YAu₄In intermetallic (space group Cmmm) was studied in HSE03, where its volume equals 19.8 Å³/atom.